bare Ru(0001), reaction Ru(EtCp)2 → C14H17Ru* + H* (by C-H scission; Ru(EtCp)2 = bis(ethylcyclopentadienyl)ruthenium) at a full inhibitor layer of (diethylamino)trimethylsilane (bound by SiMe3(NEt2) → SiC7H18N* + ½ H2; 1.9 per nm²), less one molecule per cell,, 1.57 nm² cell | r2SCAN+rVV10 (remark: an unconfirmed saddle; the inhibitors move aside, over an unknown barrier) | Bader charge of the reacting Ru atom at the transition state 0.10 e | Bader charge of the reacting C atom at the transition state -0.26 e | Bader charge of the reacting H atom at the transition state -0.02 e